Simulation summary

At the HSE06 on r2SCAN geometries level, a Zn atom (bonded to 4 O; 3.78 Å from the defect) at interstitial H (charge -1; as H on metal; nearest metals Ga at 1.6 Å, Ga at 1.8 Å, Ga at 2.8 Å, In at 3.0 Å and Ga at 3.2 Å) in amorphous oxide with a metal composition of In:Ga:Zn = 1:2:1 (remark: such values missed their lab check; a learned potential made the glass; usually not the lowest form at this charge) shows a C_Q (e²qQ/h) of ⁶⁷Zn of 25.1 MHz.
At the rev-vdW-DF2 level, CH3CH(CH3)OH(ads) → CH3C(CH3)OH(ads) + H(ads) on Rh(111) with 1.3 nm⁻² of preadsorbed hexafluoroacetylacetonate (1.57 nm² cell, hfac: hexafluoroacetylacetonate) shows a TS C···H distance (bond cleavage) of 1.72 Å, a rigid-slab imaginary frequency at the first-order saddle point, given as a positive number of 820 cm^-1, a q_ads(TS), net Bader charge of 0.20 e and a change in forward activation energy on including zero-point energy of -0.20 eV.
At the level of a mean-field microkinetic model on r2SCAN+rVV10//rev-vdW-DF2 (worse than guessing on published processes), thermal ALD of Al3Ti on Al-terminated Al3Ti(110) from Ti(N(CH3)2)3Cp, then AlCl3, then H2 (doses: 10 Pa for 2 s then 100 Pa for 10 s then 100 Pa for 10 s, with 5 s purges) (remark: this model missed its lab check; the model has no sink for the precursor's carbon, so any that stays limits growth; saturation is unsure, as dense layers rebuild the surface; no growth of Al3Ti, with solid TiC favoured; that may be false, as this functional puts deposition too far uphill) shows a net growth per cycle (GPC) of Al at 300 °C of -0.0055 atoms/nm² and a net growth per cycle (GPC) of Ti at 300 °C of 0.00 atoms/nm².
According to PBEsol on HSE06 geometries, the complex formed by Mg substituting for Si and C substituting for Si (MgSi–CSi) in beta-silicon nitride (charge -1, spin 1/2, about C1 symmetry, nucleus: Si with 4 N at 1.70 to 1.75 Å, 1.7 Å from the atom with the most spin) has a local spin population from Voronoi analysis of 0.012 electrons.
At the binary-encounter-Bethe (BEB) theory on G0W0 levels//ωB97X-D3(BJ) level, gaseous SiClBr (name: bromochlorosilylene) (remark: not checked against measurements) shows an E(σ_max) for electron-impact ionization of 60 eV.
According to r2SCAN+rVV10, the etch step (*O)3SiF + FNO(g) → (*O)2SiF2 + *ONO (FNO breaking the Si-O back bond) on a-SiO2 (4.1 F/nm²) (reacting Si: initial d(Si-F) = 1.56 Å, d(Si-O) = 1.61, 1.62, 1.64 Å, 1.64 Å bond broken, 1.45 nm² supercell) (remark: one patch of a glass that a learned potential made; one site of one small amorphous model; the surface is metastable, as it has a lower form; so low a frequency is only rough) has a transition-state imaginary frequency ν‡ (lower limit) of 95 cm^-1.
At the r2SCAN with HSE06 band edges level, an interstitial Pt atom (Pt_i) in alpha-gallia (R-3c) (best-case growth conditions for incorporation, μ_Pt = 0 eV with the elemental standard state as zero) (remark: a lower state may be missing; not converged with the cell's size; an unsure finite-size correction; not checked against measurements) shows a defect formation energy of the +5 charge state for E_F at the valence band edge of -4.04 eV.
According to r²SCAN, an extra Br atom in amorphous WN (in one cell, at the most stable site, with nearby atoms W 2.55, W 2.58, W 2.58, N 2.63, N 2.71, N 2.81, N 2.81, W 3.02, W 3.21, W 3.22 Å away) (remark: a most stable site has a host atom moved to another place, and a lower one may have been missed; a learned potential made the glass) has a Br net atomic charge (Bader partitioning) of -0.43 e, an est. partial vol. of Br of 17.0 Å^3 and a max. displacement u_max of the host atoms (reached by N) of 1.81 Å.
At the HSE level, Co substituting for La (CoLa) in hexagonal lanthanum(III) oxide (charge +3, spin 5/2, about Cs symmetry, nucleus: La with 7 O at 2.35 to 2.69 Å, 3.97 Å from the atom with the most spin, mean of 2 alike) (remark: hardly checked against measurements for such a metal; a lower, rearranged state exists; the isotropic part lacks core polarization) shows an eigenvalue of the ¹³⁹La hyperfine interaction tensor with the smallest absolute value of 2.13 MHz, an intermediate-magnitude principal value of the ¹³⁹La hyperfine tensor of 2.35 MHz and a principal ¹³⁹La hyperfine coupling of largest magnitude of 5.01 MHz.
According to DD-r2SCAN, the complex formed by Sr substituting for Zr and Nb substituting for Zr (SrZr–NbZr) in m-zirconium oxide (ground-state configuration in each charge state) (remark: not checked against measurements) has a relaxation volume for q = -2, E_F at the VBM of 11.6 Å^3 and a relaxation volume of the defect with charge -2, electron chemical potential at the CBM of 11.0 Å^3.
According to r²SCAN, As substituting for Al (AsAl) in aluminum nitride (N↑ − N↓ equivalent to 1 μB at q = -3 and 0 μB at q = -4) (remark: one charge is never the lowest (negative U); an unsure charge correction; one charge would lose its carrier to a band; such energies were too low in their lab check) has a vertical excitation energy from the defect level to the CBM, initial charge state -4 of 0.69 eV and a vertical emission energy for radiative hole capture at charge state -4 of 4.21 eV.
According to HSE, the complex formed by a vacant Mg site and Li substituting for Mg (VMg–LiMg) in magnesia (charge 0, spin 1/2, about C2v symmetry, nucleus: O with 5 Mg at 2.00 to 2.06 Å, 3.07 Å from the atom with the most spin, mean of 2 alike) has a ¹⁷O hyperfine coupling (A_xx + A_yy + A_zz)/3 of -3.00 MHz, an anisotropic ¹⁷O hyperfine coupling constant b (A∥ = a + 2b) of -2.44 MHz, an electric quadrupole interaction constant eQV_zz/h of O-17 of 1.04 MHz, an electric field gradient asymmetry parameter of 0.30, a local spin population from Voronoi analysis of 0.013 electrons and a PAW-sphere p spin population of the atom of 0.011 electrons.
According to optB88-vdW//rev-vdW-DF2, the elementary step SiHCH3* + * → SiCH3* + H* on Mo5Si3(110) with Si termination (remark: the same calculation in rev-vdW-DF2 missed its lab check) has an energy barrier for the surface reaction from the adsorbed initial state of 0.33 eV.
According to r2SCAN on r2SCAN+rVV10 geometries, a C atom (bonded to O and Co, and to 3 Co of the surface; one of 2 alike) of intact adsorbed CoCp(CO)2 on clean Co(0001) surface (coverage = 1.19/nm2) has a Bader charge on C in the ground state of 0.43 e, a Bader atomic charge q(C) in the core-hole final state, hole charge counted of -0.28 e and a gain in QTAIM electron population of the adsorbate due to the core hole (exaggerates the charge transfer) of 1.07.
According to r2SCAN ΔSCF on HSE06 geometries, an O atom (bonded to 2 Si at 1.62 to 1.63 Å and 1 Zr at 2.73 Å; 3.8 Å from the defect's centre; 0.7 Å into the amorphous SiO2 from the interface) at interstitial H (charge -1; 0.4 Å into the amorphous SiO2 from the interface) in a stack of a-ZrO2 on a-SiO2 (remark: atoms' shifts narrowly missed their lab check; one small model of the interface; includes a wider rearrangement of the stack) has an O 1s CLS vs. the same atom with the defect absent of -0.71 eV.
According to HSE, Zn substituting for Ti (ZnTi) in anatase titania (charge -1, spin 1/2, about C2v symmetry, nucleus: O with 2 Ti at 2.07 Å and 1 Zn at 2.21 Å, with the most spin) (remark: this charge is never the stable one) has a ¹⁷O principal hyperfine coupling constant (smallest in magnitude) of 81.2 MHz, an intermediate-magnitude principal value of the ¹⁷O hyperfine tensor of 81.5 MHz, a ¹⁷O HFC principal value A_ii (greatest in magnitude) of -312 MHz and a core spin-polarisation contribution to A_iso(¹⁷O) of 113 MHz.
At the r²SCAN level, Si substituting for Ga at the Sb core of a 30° Shockley partial in gallium antimonide (F-43m) (Burgers vector 1/6⟨112⟩, line along ⟨110⟩, glide plane (111), core structure: glide set, with its core atoms paired along the line, one defect per 17.3 Å of line) shows a nearest-neighbour distance of Si in the bulk, charge state +1 of 2.63 Å and a Lowdin charge of Si, bulk defect in charge state +1 of 0.02 e.
According to binary-encounter-Bethe (BEB) theory on G0W0 levels//ωB97X-D3(BJ), gaseous Si(NMe2)2(OiPr) (name: bis(dimethylamido)(isopropoxo)silicon) (remark: this method missed its lab check) has a maximum total electron-impact ionization cross section of 31.3 Å².
According to r2SCAN on HSE06 geometries, the complex formed by La substituting for Hf and F substituting for O (LaHf–FO) in ferroelectric orthorhombic hafnium dioxide (charge -1, spin 1/2, on the O site with 3 Hf at a mean 2.10 Å, about C1 symmetry, nucleus: O with 3 Hf at 2.08 to 2.17 Å and 1 La at 2.77 Å, 2.17 Å from the atom with the most spin) (remark: this charge is never the stable one; the electron may be partly the host's own) has an electric quadrupole interaction constant eQV_zz/h of O-17 of 1.44 MHz and a local spin population from Voronoi analysis of 0.069 electrons.
According to r2SCAN+rVV10, an adsorbed Sb monomer on Si(100)-(2×1) with one Cl at each end of every surface dimer (remark: this method missed its lab check on barriers; the adatom is metastable, as it's lower once it enters or rearranges the surface) has a ΔE_hop, easy direction of 0.035 eV and an adatom migration barrier for hopping in the second most favourable direction of 0.044 eV.
At the r²SCAN level, BZO (Pm-3m) (cubic perovskite, ideal tensile test along [111], cell free to relax under zero stress in the other components) (remark: past the first instability in r2SCAN) shows a dilatation at 52.5% applied strain in tension of 31.5 %, a dilatation at 55% applied strain in tension of 33.3 % and a dilatation at 57.5% applied strain in tension of 34.9 %.
At the HSE06 on r2SCAN geometries level, an O atom (bonded to 3 Ga; 3.43 Å from the defect) at an O vacancy (charge 0; the missing O was bonded to 2 Ga and 1 Zn; nearest metals Ga at 1.5 Å, Ga at 1.6 Å, Zn at 2.7 Å, Ga at 3.0 Å and Ga at 3.5 Å) in amorphous In-Ga-Zn oxide (In:Ga:Zn = 1:4:1) (remark: such values missed their lab check; a learned potential made the glass) shows a ¹⁷O quadrupole coupling C_Q (eQV_zz/h) of 6.27 MHz.
According to rev-vdW-DF2, adsorbed CH2CCHCO on Al/Ru-terminated RuAl(110) has a d(C–O) in the adsorbate of 1.34 Å.
At the G0W0@ωB97X-D3(BJ)//ωB97X-D3(BJ) level, gaseous Si(iPr)F3 (name: trifluoro(isopropyl)silane) shows a vertical ionization energy from occupied level 7 (counted from the HOMO, degenerate levels as one) of 15.9 eV, a vertical ionization energy from occupied level 8 (counted from the HOMO, degenerate levels as one) of 16.4 eV, a vertical ionization energy from occupied level 9 (counted from the HOMO, degenerate levels as one) of 16.5 eV, a vertical ionization energy from occupied level 10 (counted from the HOMO, degenerate levels as one) of 16.6 eV, a vertical ionization energy from occupied level 11 (counted from the HOMO, degenerate levels as one) of 17.4 eV and a vertical ionization energy from occupied level 12 (counted from the HOMO, degenerate levels as one) of 18.1 eV.
At the PW6B95-D3(BJ)//ωB97X-D3(BJ) level, the gas-phase reaction of Cp2MoH2 with SiCl4 to give Cp2Mo(H)Cl and SiHCl3 (remark: not checked against measurements) shows a ΔH‡(298 K) relative to separated reactants on the singlet surface of 121.4 kJ mol⁻¹.
At the r2SCAN on PBEsol geometries level, a-Ta72Si18C10 (melt-and-quench method) (remark: a learned potential made the glass) shows a density of states at the Fermi level of 0.55 states/(eV atom).
According to HSE06 on r2SCAN geometries, a Zn atom (bonded to 5 O at 1.98 to 2.35 Å) in gallium zinc oxide (amorphous, 1 Ga per 1 Zn) (undefected host, quenched structure no. 5) (remark: such values missed their lab check; a learned potential made the glass) has a C_Q (e²qQ/h) of ⁶⁷Zn of -23.5 MHz.
At the PBE0-D3(BJ)/SMD//B3LYP-D4 level, the oxidation of Ge(OH)2F–SiH3 (SiGe model cluster) at the Ge–Si bond by CH3COOOH(aq) (multistep oxidation in 1 M etchant with 3 extra explicit solvent waters) (remark: this method missed its lab check; ωB97M-V's barriers for Ge and SiGe are far above those from measured etch rates) shows a maximum Gibbs energy rise from the reactants or any minimum to a later transition state at 25 °C of 60.1 kJ mol⁻¹ and a log10 of the Eyring rate constant per bond (s⁻¹) at 25 °C and 1 M etchant of 2.3.
According to r²SCAN, an O atom (bonded to 4 In; 3.32 Å from the defect) at an O vacancy holding one H (charge +1; as H on metal; the missing O was bonded to 3 In; nearest metals In at 2.0 Å, In at 2.0 Å, In at 2.2 Å, Zn at 3.3 Å and In at 3.6 Å) in indium zinc oxide (amorphous, 5 In per 1 Zn) (remark: such values missed their lab check; a learned potential made the glass) has a ¹⁷O quadrupole coupling C_Q (eQV_zz/h) of 3.06 MHz and a quadrupolar asymmetry parameter η_Q of 0.66.
According to HSE, the complex formed by N substituting for C and a C antisite on the Si site (NC–CSi) in 4H-silicon carbide (4H polytype, charge 0, spin 1/2, on the hexagonal site of C and the quasi-cubic site of Si, about Cs symmetry, nucleus: C with 1 C at 1.57 Å and 3 Si at 1.90 to 1.95 Å, 1.57 Å from the atom with the most spin, mean of 2 alike) has an A(¹³C) principal value (smallest in magnitude) of -16.6 MHz, a ¹³C hyperfine tensor eigenvalue with the second-largest absolute value of -21.9 MHz, an A(¹³C) principal value (largest in magnitude) of -23.8 MHz and a core polarisation term of the ¹³C isotropic HFCC of 0.59 MHz.
According to HSE06 ΔSCF on r2SCAN+rVV10 geometries, a C atom (bonded to 3 H and C; 5.3 Å above the adsorbate-free surface's top heavy atom; one of 3 alike) of intact adsorbed Zr(NEtMe)4 on amorphous Al2O3 with 7.2 OH per nm² (coverage 0.45 per nm²) (remark: its lab check passed, but had no case like this; one small patch, and a learned potential made the glass; the surface is metastable, as it has a lower form; at best metastable, as a reacted form is lower; a bond of the surface opens) has a C 1s core-level binding energy (CLBE, from the surface's pre-adsorption vacuum level, aligned to one measured peak) of 290.21 eV.
At the HSE level, an O monovacancy close to the am-SiO2/beta-Ga2O3(-201) heterointerface (0.4 Å into the amorphous SiO2 from interface 1, total charge +2, reaction: H in the O vacancy + H on a nearby anion → the vacancy + H2) (remark: one path at one site in one model; an end point may not be fully relaxed; the reactants have a lower arrangement; the products have a lower arrangement; not checked against measurements) shows a reaction energy ΔE_r (E_FS − E_IS) of -0.52 eV.